Calculated properties

RbPBr6 [C2/m] was studied in DFT-HSE06, where its lowest optical phonon frequency at Γ (imaginary shown as negative) equals 24.13 cm^-1.

Au2AgIn [I4/mmm] was studied in DFT-PBEsol, where its direction-averaged ρλ equals 8.496 10⁻¹⁶ Ω m², its bulk resistivity × MFP, basal plane equals 8.506 10⁻¹⁶ Ω m², its (ρλ)_c equals 8.477 10⁻¹⁶ Ω m², its Poisson's ratio (Hill) equals 0.420, its isotropic aggregate VP equals 3.302 km s⁻¹ and its transverse wave speed cT in a polycrystalline solid equals 1.228 km s⁻¹.

Ca3SrNb2O9 [P-3m1] was studied in r2SCAN+rVV10, where its electron effective mass equals 0.70 m_e.

Within DFT-HSE06, magnesite (MgCO3) [R-3c] (-1.5% uniaxial strain along [1-100]) is found to have a calculated lowest direct bandgap of 7.611 eV.

Within PET-MAD-S 1.6 (machine-learned potential), Sr2Se3S3 [P1] is found to have a transverse wave speed cT in a polycrystalline solid of 1.672 km s⁻¹ and a Debye temperature from elastic constants of 187.0 K.

Within DFT-HSE06, LiZnAsO4 [I-4] (constrained to the LiZnPO4 lattice) is found to have a calculated lowest direct bandgap of 5.649 eV.

Within LC-ωPBE, Fr5CuO2Po [P4/mmm] is found to have a calculated lowest direct bandgap of 6.056 eV.

MgZnSn [P6_3/mmc] was studied in r2SCAN+SOC (remark: doubtful), where its DOS within ~0.2 eV of EF equals 0.296 states/eV per atom.

Within DFT-PBEsol, SrPdO3 [C2/m] is found to have a V/N of 13 Å3/atom.

Mo3Ta2NbC6 [P-3m1] was studied in DFT-HSE06 (remark: doubtful: it includes the strain energy of another functional's geometry), where its heat of formation equals -0.3 eV/atom.

LaH2Br [R-3m] (pressurized to 3 GPa) was studied in r2SCAN+D3(BJ), where its V/N equals 17 Å3/atom.

Within DFT-HSE06, Ti2TaMo3 [Cmmm] (+2% strain applied along the [100] axis) (remark: without LO-TO splitting) is found to have a highest phonon wavenumber at q = 0 (without LO–TO splitting) of 267 cm^-1.